Simulation summary

According to r2SCAN, SnSiP2 in P3m1 (remark: without LO-TO splitting) has a top optical phonon of 516 cm-1.